Formula & Space group & Method & Remark & ΔH_mix relative to WAs (Cmcm) and TaAs (Cmcm) [meV atom⁻¹] \\
\hline
orthorhombic TaW5As6 & Amm2, orthorhombic & vdW-DF-C09 & doubtful: it includes the strain energy of another functional's geometry & 10.97 \\